Calculated properties

With r2SCAN+rVV10, we obtain for Fe<sub>4</sub>GaS<sub>8</sub> (F-43m) a bulk modulus B of 73 GPa. With r2SCAN+rVV10, we obtain for the (001) surface of Zn2Be8Se7S3 (P1) an E<sub>surf</sub> of 0.6 J/m^2. With r2SCAN+rVV10, we obtain for Be<sub>2</sub>V<sub>2</sub>O<sub>7</sub> (C2/c) a crystallographic density D<sub>x</sub> of 3.31 g/cm3 and an energy of cohesion of 6.02 eV/atom. Calculations on CaGdPt2 (P4/mmm) with DFT (r2SCAN) yield an atomic volume of 21 A^3/atom. Calculations on Al<sub>2</sub>HfO<sub>5</sub> (Cmcm) with DFT (r2SCAN) yield an atomic volume of 11 A^3/atom. With DFT (r2SCAN), we obtain for AgHg<sub>2</sub>InS<sub>4</sub> (I-42m) a crystallographic density D<sub>x</sub> of 6.17 g/cm3, a ΔE vs. competing phases of 17 meV atom⁻¹ and an energy of cohesion of 2.64 eV/atom. Calculations on AgCuHgSnS4 (I-4) with DFT (r2SCAN) yield a crystallographic density D<sub>x</sub> of 5.61 g/cm3, a ΔE vs. competing phases of 2 meV atom⁻¹ and an energy of cohesion of 3.14 eV/atom. Calculations on In<sub>4</sub>Se<sub>5</sub>S (I-4m2) with DFT (r2SCAN) yield an atomic volume of 27 A^3/atom. With hybrid DFT (HSE06), we obtain for BiScTiO<sub>6</sub> (I4) a computed direct gap E<sub>g</sub>^dir of 3.26 eV. Calculations on Ag<sub>3</sub>PTe<sub>4</sub> (Pmn2<sub>1</sub>) with r2SCAN+rVV10 yield an atomic volume of 30 A^3/atom. Calculations on Ba<sub>3</sub>MgAu<sub>5</sub> (Pnma) with DFT (r2SCAN) yield a magnetization M of 0.0 μB/atom. With hybrid DFT (HSE06), we obtain for RaBa(O<sub>2</sub>)<sub>2</sub> (P2<sub>1</sub>/m) a computed direct gap E<sub>g</sub>^dir of 5.21 eV.